First-principles data

1. c-BN, vanadium incorporated on the B sublattice, charge +1, spin 1/2, about D2d symmetry, nucleus: B with 4 N at 1.54 to 1.57 Å, 2.62 Å from the atom with the most spin, mean of 4 alike: PBEsol on HSE06 geometries (remark: not a gapped ground state in this method) ¹¹B isotropic HFCC 2.51 MHz, axial part b of the boron-11 hyperfine tensor (where A∥ = a + 2b) 1.28 MHz, e²qQ/h for ¹¹B 0.55 MHz, net unpaired spin inside the atomic Voronoi polyhedron 0.002 electrons